* Sc2ZrGa [P4/mmm]: r2SCAN meta-GGA formation energy from the elements -0.3 eV atom⁻¹